* ZnGa2Te3Se (P1): r2SCAN+rVV10 m_e* (11° from [11−1]) 0.17 m0, m_e* (22° from [011]) 0.19 m0, m_e* (24° from [1−11]) 0.42 m0
* AuAt (C2/m, monoclinic): r2SCAN+rVV10 m_e* (3° from [101]) 0.17 m0, m_e* (9° from [10−1]) 0.30 m0, electron effective mass m_e* along the b direction 0.52 m0
* CrY3O6 (R-3, rhombohedral): r2SCAN+U effective mass of conduction electrons within the a–b plane 6.9 m0, effective mass of electrons along the crystallographic c axis 5.1 m0
* C18H24F12N8NiP2 (P-1, triclinic): r2SCAN+rVV10 m_e* at 3° from a 1.6 m0, electron effective mass at 17° from the normal to the ac plane 5.0 m0, m_e* (17° from [1−1−1]) 16 m0
* In6PoO12 (R-3, rhombohedral): r²SCAN effective mass of conduction electrons within the a–b plane 0.20 m0, effective mass of electrons along the crystallographic c axis 0.24 m0
* CeI2F (P6_3/mmc, hexagonal): r2SCAN+rVV10 effective mass of conduction electrons within the a–b plane 29 m0
* ThCuRbSe3 (Cmcm, orthorhombic): r2SCAN+rVV10 electron effective mass along the a axis 0.58 m0, electron effective mass m_e* along the b direction 1.2 m0, effective mass of electrons along the crystallographic c axis 1.7 m0
* RbK2CdH5 (I4/mcm): r²SCAN effective mass of conduction electrons within the a–b plane 0.72 m0, effective mass of electrons along the crystallographic c axis 0.54 m0
* C2H5AgN2O5 (P21): r2SCAN+rVV10 m_n* at 3° to the bc-plane normal 1.8 m0, electron effective mass m_e* along the b direction 2.0 m0, electron effective mass in a direction tilted 3 degrees from the c axis 4.7 m0
* TaCl4F (I-4): r2SCAN+rVV10 effective mass of conduction electrons within the a–b plane 2.7 m0, effective mass of electrons along the crystallographic c axis 42 m0
* PaCa2Tl3Se6 (C2/m, monoclinic): r2SCAN+rVV10 electron effective mass m_e* along the b direction 41 m0, m_e* at 11° from a 44 m0
* C12H14O4S3 (P-1, triclinic): r2SCAN+rVV10 m_e* (4° from [11−1]) 2.9 m0, m_e* (31° from [101]) 6.0 m0, m_e* (21° from [1−1−1]) 35 m0
* KTlMgBr4 (P21/m): r2SCAN+rVV10 m_e* (7° from [10−1]) 0.60 m0, electron effective mass m_e* along the b direction 0.71 m0, m_e* (4° from [101]) 0.94 m0
* C12H12N2O3S (P-1): r2SCAN+rVV10 electron effective mass along [110] 7.7 m0
* C3H8O6P2Zn (P21/c): r2SCAN+rVV10 m_n* at 11° to the bc-plane normal 0.60 m0, electron effective mass m_e* along the b direction 0.83 m0, electron effective mass in a direction tilted 11 degrees from the c axis 1.3 m0
* CdIrRbH6 (P312, trigonal): r²SCAN effective mass of conduction electrons within the a–b plane 1.2 m0, effective mass of electrons along the crystallographic c axis 0.94 m0
* MnBi2YO6 (P1, triclinic): r2SCAN+U m_e* at 4° from a 1.3 m0, m_e* at 4° from b 2.1 m0, m_e* at 2° from the ab-plane normal 17 m0
* Sr2NiWO6 (C2/m): r2SCAN+U m_e* at 19° from the ab-plane normal 2.8 m0, electron effective mass m_e* along the b direction 3.2 m0, m_e* at 19° from a 3.5 m0
* C18H22Cl4N6O4Pt (P-1, triclinic): r2SCAN+rVV10 m_e* (10° from [1−11]) 9.2 m0, m_e* at 23° from b 20 m0
* TaRb2SeCl5 (I4mm, tetragonal): r2SCAN+rVV10 effective mass of conduction electrons within the a–b plane 1.3 m0
* C8H5ClN2O6 (P-1): r2SCAN+rVV10 m_e* at 5° from b 4.2 m0, m_e* at 2° from a 15 m0
* C7H8O9PbS (P-1): r2SCAN+rVV10 m_e* at 22° from b 5.2 m0, m_e* (21° from [11−1]) 5.7 m0, m_e* (7° from [1−11]) 8.5 m0
* Rb3Bi2NpTe6 (C2/m): r2SCAN+rVV10 electron effective mass along the a axis 0.43 m0, electron effective mass m_e* along the b direction 0.44 m0, conduction-band effective mass normal to the (001) plane 19 m0
* MnCa2Se3 (Cmcm, orthorhombic): r2SCAN+rVV10 electron effective mass along the a axis 0.44 m0, electron effective mass m_e* along the b direction 0.84 m0, effective mass of electrons along the crystallographic c axis 0.87 m0
* BiAgBaTe3 (P2_1/m, monoclinic): r2SCAN+rVV10 electron effective mass m_e* along the b direction 0.13 m0, m_e* at 5° from a 0.44 m0, m_e* at 5° from the ab-plane normal 5.7 m0
* MoO8P2 (Pnma, orthorhombic): r²SCAN electron effective mass m_e* along the b direction 0.46 m0, electron effective mass along the a axis 29 m0
* AlInMgSe4 (I-4, tetragonal): r2SCAN+rVV10 effective mass of conduction electrons within the a–b plane 0.22 m0, effective mass of electrons along the crystallographic c axis 0.33 m0
* YKP2O7 (Cmcm, orthorhombic): r²SCAN effective mass of electrons along the crystallographic c axis 0.51 m0, electron effective mass m_e* along the b direction 0.53 m0, electron effective mass along the a axis 0.53 m0
* 1:2 ordered perovskite Ta2CaBa3O9: r²SCAN effective mass of conduction electrons within the a–b plane 0.80 m0, effective mass of electrons along the crystallographic c axis 1.1 m0
* LaCsSiO4 (P2_1/m, monoclinic): r²SCAN electron effective mass m_e* along the b direction 0.62 m0, m_e* at 5° from a 0.74 m0, m_e* at 5° from the ab-plane normal 0.92 m0
* TiZnBaF7 (P2_1/c, monoclinic): r2SCAN+U electron effective mass in a direction tilted 16 degrees from the c axis 46 m0
* PuY2Na3Te6 (C2/m, monoclinic): r2SCAN+rVV10 electron effective mass along the a axis 7.7 m0, electron effective mass m_e* along the b direction 12 m0